First-principles data

NiWS₄ (No. 13) by PBEsol+DMFT -> highest long-lived on-site d-electron moment in the paramagnetic (PM) phase 0.138 μB, largest unscreened (instantaneous) d-shell local moment 0.988 μB, quasiparticle mass enhancement 1/Z 1.141
CrNi₄ (No. 87) by PBEsol+DMFT (remark: doubtful: the result may owe much to the strain of another method's geometry) -> highest long-lived on-site d-electron moment in the paramagnetic (PM) phase 0.879 μB, largest unscreened (instantaneous) d-shell local moment 2.313 μB, quasiparticle mass enhancement 1/Z 1.769
NiSi (No. 71) by PBEsol+DMFT -> highest long-lived on-site d-electron moment in the paramagnetic (PM) phase 0.029 μB, largest unscreened (instantaneous) d-shell local moment 0.965 μB, quasiparticle mass enhancement 1/Z 1.117
orthorhombic RuB₂ by PBEsol+DMFT -> highest long-lived on-site d-electron moment in the paramagnetic (PM) phase 0.040 μB, largest unscreened (instantaneous) d-shell local moment 1.502 μB, quasiparticle mass enhancement 1/Z 1.071